According to r2SCAN meta-GGA, HgMg2N2 (#139) (remark: doubtful) has a Hg-site bond length averaged over the 2 nearest neighbours of 2.081 Å.

At the r2SCAN meta-GGA level, HgBa3N2O (#123) (remark: doubtful: two programs disagree under PBEsol) shows a Hg-site bond length averaged over the 2 nearest neighbours of 2.063 Å.